Simulation summary

amorphous Ga-Zn oxide (Ga:Zn = 1:5), Zn atom (bonded to 3 O; to 4 O without the defect; 2.48 Å from the defect) at an O vacancy (charge 0; the missing O was bonded to 2 Ga and 1 Zn; nearest metals Ga at 1.6 Å, Ga at 1.8 Å, Zn at 2.5 Å, Zn at 3.0 Å and Zn at 3.4 Å) by HSE06 on r2SCAN geometries (remark: such values missed their lab check; a learned potential made the glass) → ⁶⁷Zn quadrupole coupling constant (C_Q) 45.3 MHz
alpha-quartz SiO2 in P3221, S on O's site next to interstitial H, net spin 1 μB at charge 0 and 0 μB at charge -1, in a metastable form at charge 0 by HSE06 hybrid DFT (remark: one charge is never the lowest (negative U); such values missed their lab check) → Franck–Condon shift dFC in charge state 0, from the geometry of charge state -1 1.40 eV, electron–phonon coupling strength (Huang–Rhys factor) in charge state 0, from the geometry of charge state -1 50, effective phonon frequency ħΩ for charge state 0 in the 0/-1 configuration coordinate diagram 23 meV, Franck–Condon shift dFC in charge state -1, from the geometry of charge state 0 1.33 eV, electron–phonon coupling strength (Huang–Rhys factor) in charge state -1, from the geometry of charge state 0 48, effective phonon frequency ħΩ for charge state -1 in the 0/-1 configuration coordinate diagram 22 meV
hydroxylated h-La2O3(0001) slab carrying 10.0 OH groups per nm², band of the O-H stretch of hydrogen-bonded OH bonded to Hf and two La (one mode per cell) at the reacting site after the step O-H* + HfCl4 → O-HfCl3* + HCl, 1.2 nm² cell by r2SCAN+rVV10 (remark: such values missed their lab check in r2SCAN+rVV10; one of several forms of this termination; the product may have lower forms) → harmonic wavenumber 3608 cm^-1, vibrational wavenumber in the harmonic approximation with hydrogen exchanged for deuterium 2627 cm^-1
short-circuited metal-insulator-metal stack (metal: Pt(111), insulator: wurtzite AlN(0001)), 8 cation planes thick, fcc Pt strained to fit the film, abrupt single-domain model, with 1 N added for each outermost cation at its top interface, polarized toward the top interface, at the interface that the polarization points toward by r2SCAN+rVV10 (remark: not checked against measurements; an electrode reconstructed) → number of contacts per unit area between film N and electrode Pt atoms 24.0 per nm², d_min(N_film–Pt_electrode) 1.97 Å, mean interfacial bond length between film N and electrode Pt 2.04 Å
reaction Al(N(CH3)2)3* → Al(N(CH3)2)2* + N(CH3)2* on Al/Ni-terminated NiAl(110) precovered with 4.3 N(CH3)2 per nm², 1.64 nm² cell by optB88-vdW//rev-vdW-DF2 (remark: the same calculation in rev-vdW-DF2 missed its lab check on clean surfaces' barriers; the barrier may be far too high, as the path may not begin at the reactant's lowest pose; the saddle has no imaginary mode on a rigid slab; the layer rearranges into a higher form than its reference, and a lower one may exist; the search may have missed a lower arrangement of the layer) → reaction barrier measured from the adsorbed reactant 2.38 eV, apparent activation energy relative to the gas-phase reactant 1.49 eV
Al_Si defect near the interface of SiO2 with the polar faces of Al0.25Ga0.75N, 5.7 Å into the amorphous SiO2 from interface 2, the N face, (000-1), of Al0.25Ga0.75N against SiO2, at a site bonded to 4 O by HSE06 hybrid DFT (remark: one site in one model; a metastable level; includes a wider rearrangement of the stack; involves a charge at which the stack's own anions bond to each other; not converged with the cell's size; this method missed its lab check; includes rebonding) → Franck–Condon (vertical) charge transition level, +2 → +1, above the Al0.25Ga0.75N valence band edge 2.62 eV, Franck-Condon relaxation energy in charge state +1 after the vertical transition from +2 1.89 eV, configuration-coordinate difference ΔQ between the +2 and +1 charge states 11.7 amu^½ Å
amorphous Ga2O3, Ga atom (bonded to 4 O; 2.72 Å from the defect) at an O vacancy (charge +2; the missing O was bonded to 3 Ga; nearest metals Ga at 1.6 Å, Ga at 2.5 Å, Ga at 2.7 Å, Ga at 3.2 Å and Ga at 3.3 Å) by r2SCAN meta-GGA (remark: not checked against measurements; a learned potential made the glass; without the cell's charged background, about 0.2 eV higher per unit of positive charge; with the core hole its sign may differ) → initial-state ΔBE(Ga 1s) vs. the Ga mean in the defect-free film 0.77 eV, initial-state contribution to the Ga 1s binding energy shift, referenced to the same atom with no defect present 0.56 eV
tantalum nitride (TaN) in P-62m, I in an interstitial position (I_i), another low site, I takes a site of N and pushes that atom out, I next to 5 Ta and 5 N, host Ta/N displaced off the lattice sites, 0.41 Å from the nearest ideal N site by r2SCAN meta-GGA (remark: rough, from a coarse k-mesh) → relaxation volume 28.5 Å3
β-ZrF4 (100) surface, reaction Zr* + 4 F* + 2 CF3COOH(g) → Zr vacancy + ZrF2(CF3COO)2(g) + 2 HF(g) at a top Zr atom (originally bonded to 6 F), 1.54 nm² cell by rev-vdW-DF2//r2SCAN+rVV10 (remark: r2SCAN+rVV10 missed its lab check on which materials etch) → ΔE_rxn per atom removed (overall reaction) 3.13 eV
substitutional hydrogen on an oxygen site, H_O, in amorphous aluminum tin zinc oxide (Al:Sn:Zn = 1:2:4), mean over sites, Fermi level at the conduction band minimum, against ½O2 and ½H2 by HSE06 (relaxed in HSE06) (remark: a learned potential made the glass; not checked against measurements) → charged-state formation energy (q = +1) 2.99 eV
amorphous In-Ga-Zn-O (In:Ga:Zn = 3:2:1), O atom (bonded to 2 In and 2 Ga; 3.03 Å from the defect) at an O vacancy holding two H (charge +2; as one H on metal and a hydroxyl; the missing O was bonded to 1 In, 1 Ga and 1 Zn; nearest metals Zn at 1.9 Å, Ga at 1.9 Å, In at 2.3 Å, Ga at 3.3 Å and In at 3.7 Å) by r2SCAN meta-GGA (remark: such values missed their lab check; a learned potential made the glass) → ¹⁷O quadrupolar coupling constant C_Q 3.04 MHz, quadrupolar asymmetry parameter ηQ 0.63
diamond cubic silicon, C–In complex (CSi–InSi), charge 0, spin 1/2, about Cs symmetry by r2SCAN on HSE06 geometries (remark: the cell is far too small for this state) → total spin population on the C atoms 0.01 electrons, total spin population on the In atoms 0.04 electrons, total spin population on the Si atoms 0.95 electrons